Computed values

Calculations on aluminum-substituted ZrO₂ in the ferroelectric o-phase (Pca21) with a cation doping level of 12.5%, a compensating vacancy concentration of 3.12% of O sites and sequential dopant filling of adjacent (001) cation layers (relaxed lattice, Zr₂₈Al₄O₆₂ simulation cell) with DFT (PBEsol) (remark: not checked against measurements) yield an ε∞ (mean) of 5.22.

With r2SCAN meta-GGA, we obtain for an In atom (bonded to 6 O; 2.43 Å from the defect) at interstitial H (charge -1; as a hydroxyl; nearest metals In at 2.4 Å, In at 2.6 Å, Zn at 2.7 Å, Zn at 2.7 Å and In at 2.8 Å) in amorphous In-Zn oxide (In:Zn = 2:1) (remark: not checked against measurements; a learned potential made the glass; it may ionize in a larger cell; metals trap two of the electrons, and in HSE06 such forms are almost never as stable as charge +1; without the cell's charged background, about 0.2 eV higher per unit of positive charge; with the core hole its sign may differ) an In 1s binding energy shift without final-state effects, relative to the In average in the defect-free film of 0.02 eV and an initial-state In 1s core-level shift (CLS) from the same atom's binding energy in the pristine structure of -0.15 eV.